{"formula": "TiAgNiAl", "sg": "F-43m", "case": "on the lattice of TiRhNiAl", "xc": "optB88-vdW", "total magnetic moment per atom [Bohr magnetons per atom]": 0.0}
{"formula": "BaCo2F6", "sg": "P-31m, no. 162", "case": "+2.4% [11-20] uniaxial strain", "xc": "MS-B86bl", "total magnetic moment per atom [Bohr magnetons per atom]": 0.7}